Computed values

The reaction N-ZrCl2(NH2)* + NH3 → N-ZrCl(NH2)2* + HCl (co-reactant's ligand exchange; following N-H* + ZrCl4 → N-ZrCl3* + HCl and then N-ZrCl3* + NH3 → N-ZrCl2(NH2)* + HCl; the grafted Zr is bonded to one N and three NH2 of the surface) on β-Si3N4(0001) with 6.0 NH2 and 6.0 NH per nm² (1.50 nm² cell) was studied in r2SCAN+rVV10 (remark: this method missed its lab check on barriers), where its forward barrier from the adsorbed state equals 0.95 eV, its energy of the transition state with respect to the infinitely separated reactants equals 0.44 eV, its ΔE‡_rev (adsorbed products → TS) equals 0.86 eV and its overall energy barrier including desorption (largest rise from any state to a subsequent one) equals 1.86 eV.